Simulation summary

## orthorhombic LaInO₃ [Pnma], Caᵢ defect
r2SCAN meta-GGA results
remark: with one In atom pushed out of its site
voltage for inserting one calcium atom: -1.38 V
volume change on inserting one Ca atom: 33.3 Å^3

## yttrium chloride YCl [R3̄m]
r²SCAN+rVV10 results
energy barrier for interlayer sliding: 1.08 meV/Å²
sliding energy barrier (higher value if there are two interlayer gaps): 1.08 meV/Å²

## Ti3AlC4 [Pm-3m], interstitial Fe
r2SCAN meta-GGA results
volume change on inserting one Fe atom: 16.4 Å^3
net cell magnetic moment change ΔM for one added Fe atom: 1.56 Bohr magnetons

## iridium silicide Ir₄Si₅ [P4̄c2], (112)-oriented surface
HSE06, as a correction to r²SCAN+rVV10 results
remark: the crystal distorts in a learned potential
HSE06 ionisation potential (IP) for the lowest-energy facet: 4.54 eV
EA (HSE06): 3.85 eV